Crystal & Space group & System & Theory & Remark & Result \\
\hline
gamma-MnO2 & C2/m & (001) surface, film 19.6 angstroms in thickness & LDA & not the ground state; doubtful: it includes the strain energy of another functional's geometry & surface energy per unit area 1.02 J m⁻² \\
CaMgCu & P4/nmm & Au-on-Cu substitution (Au_Cu), 12.5% Au doping & PBEsol & - & DOS within ~0.4 eV of EF 0.579 states/eV per atom \\
Ta3Ru2Al & P4/mmm & (110) surface, film 6.3 angstroms in thickness & PBEsol & - & surface energy per unit area 2.37 J m⁻² \\
La3InO3 & C2/m & neutral O self-interstitial (O_i), 28-atom host supercell & r2SCAN & doubtful: the cell may not be fully relaxed & DOS within ~0.4 eV of EF 0.343 states/eV per atom \\
Fe8Pt & I4/mmm & (100) surface, 12.8 Å film & HISS & - & work function Φ 3.79 eV \\
TiCu2Al & Fm-3m & vanadium-on-Ti substitution, 25% V doping & LDA & - & DOS within ~0.4 eV of EF 0.602 states/eV per atom; spin polarisation near the Fermi level 10.98 %; highest spin magnetic moment among all atomic sites 0.446 Bohr magnetons \\
BeZnTeSe & Pmc2_1 & - & PBEsol & - & static dielectric constant ε0 9.6 \\
VTiCN & R3m & - & r2SCAN & - & lattice constant a 2.968 Å; c 29.04 Å \\
CaTl2PbBr6 & R3 & - & r2SCAN & - & density ρ 5.095 g/cm3; average nearest-neighbor distance ⟨dNN⟩ 2.997 Å; lattice constant a 8.024 Å; c 19.91 Å; average bond length from Tl to its 6 closest atoms 3.373 Å \\
TaTcIrAl & F-43m & Nb substituting for Ta, 25% Nb & PBEsol+DMFT & - & largest persistent d-electron local moment in the paramagnet 0.000 Bohr magnetons; max. instantaneous d moment 1.640 Bohr magnetons \\
ScTaN2O & Ima2 & - & MACE-MPA-0 (machine-learned potential) & doubtful & mean atomic volume 11.9 Å3/atom \\
Y4AsSe3 & Cmmm & Te-on-Se substitution (Te_Se) (site 1 of 2), 1 in every 12 substituted & HSE06 & - & DOS within ~0.4 eV of EF 0.352 states/eV per atom \\
NbRh & P4/mmm & (101) surface, 4.6 Å film & TM & doubtful: the cells may differ in a second way, such as a distortion that only some of them made, so their differences needn't come from the stated change & work function Φ 4.68 eV \\
Li3As & P6_3/mmc & (0001) surface, film 11.7 angstroms in thickness & PBEsol+D3(BJ) & - & ionization potential 2.61 eV \\
AuGaBrI3 & P1 & 2D sheet, thickness of 2 layers & LDA & - & conduction-band effective mass 1.98 m0 \\
Zr2N2O & C2/m & neutral N vacancy (V_N) (5-fold site), 30-site supercell, all Δμ = 0 relative to the elemental phases & PBEsol & - & formation energy E_f 3.50 eV \\